formula  symmetry  system  method  work function [eV]  experimental value
Sc2B3C  Pmma  (010) surface  r2SCAN meta-GGA  3.26  -
alpha-Zr  -  (11-21) facet  r2SCAN meta-GGA  3.34  Zr (P63/mmc): work function 4.05 eV (thermionic)